First-principles data

compound, symmetry, functional, direct absorption onset at α = 1 μm⁻¹ [eV], calculated onset–gap separation (E_onset − E_gap) [eV], direct absorption onset at α = 10 μm⁻¹ [eV], direct absorption coefficient at 589 nm [per μm], maximum theoretical PV efficiency for a 0.5-micrometer-thick absorber (direct absorption only) [%]
CdCl6KY, P-31c, r²SCAN+rVV10 shifted to the HSE06 gap, 5.82, 0.04, 6.20, 0.00, 0.0
C7H5NSSe, P21/c, r²SCAN+rVV10 shifted to the HSE06 gap, 3.27, 0.03, 3.35, 0.00, 2.4
Np2O9P2, Cmce, r²SCAN shifted to the HSE06 gap, 3.43, 0.04, 3.99, 0.00, 1.5
ClF4Fr, Immm, r²SCAN shifted to the HSE06 gap, 5.84, 0.31, 6.45, 0.00, 0.0
SiBCNH3Cl5, P21/m, r²SCAN+rVV10 shifted to the HSE06 gap, 6.49, 0.21, 6.49, 0.00, 0.0
C12H22O4, P-1, r²SCAN+rVV10 shifted to the HSE06 gap, 7.05, 0.19, 8.81, 0.00, 0.0
Cl4CsTlZn, P21/m, r²SCAN+rVV10 shifted to the HSE06 gap, 4.85, 0.05, 5.66, 0.00, 0.0
NaUSiO5, C2/c, r²SCAN+U shifted to the HSE06 gap, 5.12, 1.14, 5.35, 0.00, 0.0